DFT results

Q: What does HSE06 give for polar Pca2₁ HfO2 with cation-site fractions of 3.12% Mg and 3.12% W (cell and ions relaxed to zero stress, single Hf30MgWO64 SQS cell, single-domain state, 1 along the long axis, 3 along P measured from the fluorite phase) (remark: not checked against measurements)?
A: The e33 is -1.42 C m⁻², the e31 is -2.43 C m⁻², the e32 is -1.53 C m⁻², the e15 is -0.40 C m⁻² and the e24 is 0.52 C m⁻².

Q: What does r2SCAN+rVV10 give for polar orthorhombic (Pca21) ZrO2 with Ca on 6.25% of the cation sites and Ta on 12.5% of the cation sites (stress-free, one quasi-random Zr26Ta4Ca2O64 cell, single domain, axis 1 the long one and 3 along the polarization as counted from fluorite) (remark: not checked against measurements)?
A: The e33 is -1.51 C m⁻², the e31 is -1.64 C m⁻², the e32 is -1.79 C m⁻², the e15 is -0.12 C m⁻² and the e24 is 1.06 C m⁻².

Q: What does r2SCAN+rVV10 give for nitrogen-doped polar orthorhombic HfO2 (space group Pca2_1), N on 3.12% of anion sites, compensating V_O on 1.56% of O sites (Hf32O61N2 cell, single-domain (001) film at 0% equibiaxial strain, index 1 for the long axis and 3 for the direction of polarization with respect to fluorite) (remark: not checked against measurements)?
A: The e33 is -1.09 C m⁻², the e31 is -1.33 C m⁻², the e32 is -1.28 C m⁻², the e15 is -0.17 C m⁻² and the e24 is 0.62 C m⁻².

Q: What does r2SCAN+rVV10 give for polar orthorhombic (Pca21) HfO2 with V on 12.5% of the cation sites and N on 6.25% of the anion sites (stress-free, one quasi-random Hf28V4O60N4 cell, single domain, axis 1 the long one and 3 along the polarization as counted from fluorite) (remark: not checked against measurements)?
A: The e33 is -1.99 C m⁻², the e31 is -2.97 C m⁻², the e32 is -1.62 C m⁻², the e15 is -0.51 C m⁻² and the e24 is 0.51 C m⁻².

Task: estimate the PBEsol result for Pca21 HfO2 with Se replacing 1.56% of the anions (fully relaxed Hf32O63Se supercell, single-domain, x_1 along the long axis and x_3 along P, with P referenced to fluorite) (remark: not checked against measurements).
Answer: e33 -1.37 C m⁻², e31 -1.53 C m⁻², e32 -1.43 C m⁻², e15 -0.24 C m⁻² and e24 0.71 C m⁻²

Task: estimate the HSE06 result for polar Pca2₁ Hf0.5Zr0.5O2 with cation-site fractions of 6.25% Sc and 6.25% P (cell and ions relaxed to zero stress, single Hf14Zr14Sc2P2O64 SQS cell, single-domain state, 1 along the long axis, 3 along P measured from the fluorite phase) (remark: not checked against measurements; linear only in small strains; functionals disagree widely).
Answer: e33 -0.13 C m⁻²

Task: estimate the r2SCAN result for polar orthorhombic (Pca21) Hf0.5Zr0.5O2 with Sr on 3.12% of the cation sites and Ta on 6.25% of the cation sites (stress-free, one quasi-random Zr15Hf14Ta2SrO64 cell, single domain, axis 1 the long one and 3 along the polarization as counted from fluorite) (remark: not checked against measurements).
Answer: e33 -1.37 C m⁻², e31 -2.06 C m⁻², e32 -1.67 C m⁻², e15 -0.28 C m⁻² and e24 0.75 C m⁻²

Q: What does PBEsol give for wurtzite AlN with Ca on 25% of the cation sites and Sn on 25% of the cation sites (stress-free, one quasi-random Al24Ca12Sn12N48 cell, single domain) (remark: not checked against measurements; the gap is narrow, which makes responses unsure)?
A: The e33 is 1.62 C m⁻², the e31 is -0.62 C m⁻², the e15 is -0.39 C m⁻² and the effective e31 of a clamped film is -1.38 C m⁻².